Computed values

Q: What does r²SCAN + spin-orbit coupling give for negative charge carriers (e⁻) in tetragonal strontium tin oxide?
A: The S (900 K, doping 1e+18 cm⁻³) is -485 μV/K, the S (900 K, doping 1e+19 cm⁻³) is -290 μV/K and the S (900 K, doping 1e+20 cm⁻³) is -119 μV/K.